Calculated properties

| Formula | Space group | System | Functional | Result |
|---|---|---|---|---|
| U2RuC2 | I4/mmm | O substituting for C, 1 in 10 | LDA | N(E) within ~0.4 eV of EF 1.631 states/eV per atom; degree of spin polarisation around EF 12.21 %; total magnetic moment per cell 2.929 μ_B; maximum atom-resolved spin moment 0.345 μ_B |
| ZrAuGa2 | P4/mmm, #123 | - | HSE06 | N(E) within ~0.4 eV of EF 0.315 states/eV per atom |